DFT results

amorphous InGaZnO4 with a low mass density of 4.75 g cm⁻³, Zn atom (bonded to 4 O at 1.91 to 2.25 Å), defect-free, quenched sample 8; DFT-r2SCAN (remark: such values missed their lab check; a learned potential made the glass); nuclear quadrupole coupling constant C_Q of ⁶⁷Zn 33.0 MHz; asymmetry parameter of the nuclear quadrupole interaction 0.46
amorphous mixed oxide of indium, gallium and zinc in the atomic proportions 1:3:6, Zn atom (bonded to 4 O; 2.66 Å from the defect) at interstitial H (charge -1; as a hydroxyl; nearest metals Zn at 2.4 Å, Zn at 2.4 Å, Zn at 2.6 Å, Zn at 2.7 Å and In at 2.7 Å); LAK on r2SCAN geometries (remark: such values missed their lab check; a learned potential made the glass; it may ionize in a larger cell; metals trap two of the electrons, and in HSE06 such forms are almost never as stable as charge +1); nuclear quadrupole coupling constant C_Q of ⁶⁷Zn 19.4 MHz
amorphous In-Ga-Zn oxide (In:Ga:Zn = 1:1:2), Zn atom (bonded to 4 O at 1.92 to 1.97 Å), defect-free, quenched sample 5; r2SCAN with semicore states (remark: such values missed their lab check; a learned potential made the glass); nuclear quadrupole coupling constant C_Q of ⁶⁷Zn 24.5 MHz